Calculated properties

Calculations on the 24 Ga atoms in low-density a-InGaZnO4 (ρ = 5.24 g/cm³) (melt-quench model no. 8, without defects) with r²SCAN (remark: not checked against measurements; a learned potential made the glass) yield an initial-state Ga 1s XPS shift (std. dev. over atoms) of 0.20 eV, a minimum minus mean Ga 1s binding energy in the initial-state approximation of -0.39 eV and an initial-state EB,max − ⟨EB⟩ for the Ga 1s level of these atoms of 0.31 eV.